Simulation summary

Compound, Case, Method, Remark, Result
"silicon-doped Hf0.75Zr0.25O2, antipolar orthorhombic phase (Pbca), dopant concentration 6.25% of cation sites", "fully relaxed Hf23Zr7Si2O64 supercell, one special quasi-random structure", HSE06 on r2SCAN+rVV10 geometries, not checked against measurements, calculated E_g (counting any defect levels) 5.4 eV
Sb substituting for Ta in amorphous Ta4N5, "mean across local environments, one per site", r2SCAN, not checked against measurements; a learned potential made the glass; other atoms move most in some hops; some hops don't start from their lowest state; sites were chosen for an easy hop of the host's atom, E_m into a neighbouring V_Ta 0.84 eV